Formula, Space group, System, Theory, Remark, Result
β-Si3N4(0001) with 6.0 NH2 and 6.0 NH per nm², -, "band of the antisymmetric C-H stretch of CH3 bonded to N (the lower in wavenumber of 2 such; 2 modes per cell) at the reacting site before the step N-Hf(NH2)(NEtMe)2* + NH3 → N-Hf(NH2)2(NEtMe)* + HNEtMe (earlier: Hf(NEtMe)4 binds at N-H and loses NEtMe as HNEtMe, then NH3 replaces the grafted group's NEtMe with NH2, releasing HNEtMe), 1.5 nm² cell", rev-vdW-DF2, such values missed their lab check in r2SCAN+rVV10, harmonic wavenumber (intensity-weighted mean) 2862 cm-1
a-SiO2 with 4.1 surface OH sites per nm², -, "band of the bend of OH bonded to Si (the lower in wavenumber of 2 such; 2 modes per cell) at the reacting site after the step O-H* + SiMe3(OEt) → O-SiMe2(OEt)* + CH4, 1.5 nm² supercell", rev-vdW-DF2, "such values missed their lab check in r2SCAN+rVV10; one small patch, and a learned potential made the glass; the product may have lower forms", harmonic wavenumber (intensity-weighted mean) 1063 cm-1
uncovered (110) face of tungsten, -, "band of the antisymmetric N-C stretch of CH3 bonded to N (mixed with the rock of CH3 bonded to N; the higher in wavenumber of 2 such; one mode per cell) at the reacting site after the step SiMe3(NMe2) → SiMe3* + NMe2*, 1.1 nm² supercell", r2SCAN+rVV10, such values missed their lab check in r2SCAN+rVV10; the product may have lower forms, harmonic wavenumber 1099 cm-1
uncovered (0001) face of ruthenium, -, "band of the symmetric Ru-N stretch of N bonded to two C and two Ru (mixed with the motion of the slab's own bonds; one mode per cell) at the reacting site before the step SiMe3* → SiMe2* + Me* (earlier: SiMe3(NMe2) dissociates at its bond to NMe2), 1.0 nm² supercell", DFT-PBEsol, such values missed their lab check in r2SCAN+rVV10, harmonic wavenumber 309 cm-1
HfO2, Pca21, "Si on Hf's site next to Ta on Hf's site, charge +1, C1 symmetry, local vibrational mode: the 2nd highest of 3, mainly a stretch of O-Si", DFT (r2SCAN), "its lab check passed, but had no case like this; the structure may be metastable in r2SCAN", harmonic wavenumber 877 cm-1; harmonic wavenumber (³⁰Si in place of ²⁸Si at the defect's Si) 875 cm-1
zincblende InP, "F-43m, no. 216", "interstitial oxygen, charge 0, C1 but nearly Cs symmetry, local vibrational mode: the 3rd highest of 5 found about its light atoms, mostly of atoms other than the defect's O", DFT (r2SCAN), "the defect has a further local mode, which wasn't calculated; may lie within the host's longitudinal optical band", "harmonic wavenumber 357 cm-1; harmonic wavenumber (64-site cell, one k-point) 361 cm-1"
uncovered (111) face of iridium, -, "band of the rock of CH3 bonded to C (mixed with the twist of CH2 bonded to C and Ir; the highest in wavenumber of 3 such; 2 modes per cell) at the reacting site after the step ZnEt* → Zn* + Et* (earlier: ZnEt2 dissociates at its bond to Et), 1.0 nm² supercell", rev-vdW-DF2, such values missed their lab check in r2SCAN+rVV10; the product may have lower forms, harmonic wavenumber (intensity-weighted mean) 1185 cm-1
AlN(10-10) passivated with one OH group on every outermost Al and one H atom on every outermost N, -, "band of the Hf-Cl stretch of Cl bonded to Hf (2 modes per cell) at the reacting site after the step O-H* + HfCl4 → O-HfCl3* + HCl, 0.9 nm² supercell", HSE06-D3(BJ), "the product may have lower forms; less sure, as it couples to atoms that were held", harmonic wavenumber (intensity-weighted mean) 336 cm-1
wurtzite GaN, "P63mc, no. 186", "boron–beryllium complex (B_Ga–Be_i), charge 0, C1 but nearly Cs symmetry, local vibrational mode: the 2nd highest of 13", PBEsol at r2SCAN's lattice, -, harmonic wavenumber 984 cm-1
a-InGaZnO4 with 6.9 surface OH sites per nm², -, "band of the O-C stretch of CH bonded to two C and O (mixed with the C-C stretch of CH3 bonded to C; one mode per cell) at the reacting site before the step O-AlMe(OiPr)* + H2O → O-Al(OH)(OiPr)* + CH4 (earlier: AlMe2(OiPr) monomer binds at O-H and loses Me as CH4), 1.2 nm² supercell", DFT-PBEsol, "such values missed their lab check in r2SCAN+rVV10; one small patch, and a learned potential made the glass", harmonic wavenumber 944 cm-1
"Si(100)-(2×1), with one H on each dimer atom", -, "band of the C-H stretch of CH2 bonded to C and N (the 2nd highest in wavenumber of 4 such; 3 modes per cell) at the reacting site after the step Si-H* + Hf(NEt2)4 → Si-Hf(NEt2)3* + HNEt2, 1.2 nm² cell", DFT-PBEsol, the product may have lower forms, harmonic wavenumber (intensity-weighted mean) 2871 cm-1
2H-MoS2, "P63/mmc, no. 194", "fluorine–hydrogen complex (F_S–H_i), 2H polytype, at the measured lattice, charge -1, Cs symmetry, local vibrational mode: the 2nd highest of 4", RPBE, -, harmonic wavenumber 1106 cm-1
Mo(110) covered by half a monolayer of O in 3-fold hollow sites with (2×1) periodicity, -, "band of the C-H stretch of CH3 bonded to N (the higher in wavenumber of 2 such; one mode per cell) at the reacting site after the step SiMe3(NMe2) → SiMe3* + NMe2*, 1.1 nm² supercell", DFT-PBEsol, such values missed their lab check in r2SCAN+rVV10; the product may have lower forms, harmonic wavenumber 2922 cm-1
hexagonal La2O3(0001) hydroxylated to 10.0 OH groups per nm², -, "band of the symmetric La-O stretch of OH bonded to Hf and two La (mixed with the skeletal bend at Hf bonded to three Cl and three O; one mode per cell) at the reacting site before the step O-HfCl3* + H2O → O-HfCl2(OH)* + HCl (earlier: HfCl4 binds at O-H and loses Cl as HCl), 1.2 nm² supercell", DFT-PBEsol, "such values missed their lab check in r2SCAN+rVV10; one of several forms of this termination; less sure, as it couples to atoms that were held", harmonic wavenumber 307 cm-1
uncovered (111) face of aluminum, -, "band of the umbrella of CH3 bonded to Si (3 modes per cell) at the reacting site before the step SiMe3* → SiMe2* + Me* (earlier: SiMe3(NMe2) dissociates at its bond to NMe2), 1.1 nm² supercell", rev-vdW-DF2, such values missed their lab check in r2SCAN+rVV10, harmonic wavenumber (intensity-weighted mean) 1220 cm-1
4H-CSi, -, "scandium–fluorine complex (Sc_Si–F_i), 4H polytype, charge -2, Cs symmetry, local vibrational mode: the 3rd highest of 4, mostly of atoms other than the defect's F, in a phonon gap", PBEsol at r2SCAN's lattice, "its lab check passed, but had no case like this", harmonic wavenumber 653 cm-1
"zinc-blende ZnS(110), with one H2S for each top Zn, a third of them split into SH and H", -, "band of the rock of CH3 bonded to Si (mixed with the antisymmetric Si-C stretch of CH3 bonded to Si; the 2nd highest in wavenumber of 3 such; 2 modes per cell) at the reacting site after the step S-H* + SiMe3(NMe2) → S-SiMe3* + HNMe2, 1.2 nm² cell", r2SCAN+rVV10, the product may have lower forms, harmonic wavenumber (intensity-weighted mean) 775 cm-1; harmonic wavenumber with D in place of H 631 cm-1
bixbyite In2O3, Ia-3, "Mo on In's site next to N on O's site, charge +2, C1 symmetry, local vibrational mode: the 3rd highest of 4 found about its light atoms, mostly of atoms other than the defect's N, in a phonon gap", HSE06 at r2SCAN's lattice, "its lab check passed, but had no case like this", harmonic wavenumber 280 cm-1
bare Si0.5Ge0.5(001)-2×1, -, "band of the twist of SiH2 bonded to two Si (mixed with the wag of SiH2 bonded to two Si; rock of SiH3 bonded to Si; one mode per cell) at the reacting site after the step Si2H6(g) → Si2H5* + H* (at the two atoms of one dimer (bare Si and bare Si)), 2.5 nm² supercell", rev-vdW-DF2, the product may have lower forms, harmonic wavenumber 648 cm-1
bare Si0.25Ge0.75(001)-2×1, -, "band of the Si-Si stretch of SiH2 bonded to C and Si (mixed with the motion of the slab's own bonds; one mode per cell) at the reacting site after the step SiH3CH3(g) → SiH2CH3* + H* (at the two atoms of one dimer (bare Si and bare Si)), 2.5 nm² supercell", DFT-PBEsol, the product may have lower forms, harmonic wavenumber 448 cm-1
zircon (O4SiZr), -, "yttrium–hydrogen complex (Y_Zr–H_i), charge 0, C1 symmetry, local vibrational mode: the 2nd highest of 4, a bend or wag of H across its bond to O", RPBE at r2SCAN's lattice, the structure may be metastable in r2SCAN, harmonic wavenumber 1240 cm-1
(0001)-oriented α-Al2O3 with a hydroxylated surface (15.3 bridging OH sites/nm²), -, "band of the Al-O stretch of OH bonded to two Al (2 modes per cell) at the reacting site after the step O-SiMe3* + ZnEt2 → O-ZnEt* + SiMe3Et (earlier: SiMe3(NMe2) binds at O-H and loses NMe2 as HNMe2), 1.4 nm² supercell", DFT-PBEsol, "such values missed their lab check in r2SCAN+rVV10; another conformer than in r2SCAN+rVV10; the product may have lower forms; less sure, as it couples to atoms that were held", harmonic wavenumber (intensity-weighted mean) 642 cm-1
zincblende CdTe, -, "fluorine substitutional on tellurium, charge +1, C2v symmetry, local vibrational mode: the highest of 2, an asymmetric Cd-F-Cd stretch", RPBE at r2SCAN's lattice, -, "harmonic wavenumber (64-site cell, one k-point) 280 cm-1"